First-principles data

Crystal  Symmetry  Functional  Magnetic moment [μB/atom]
Rh2Pd3Pt3  Immm  r2SCAN  0.58
CrPd4Au2  P1  r2SCAN  0.00
K3ScU2S6  C2/m  r²SCAN+rVV10  0.50
BaCaMg  I4mm  r2SCAN  0.04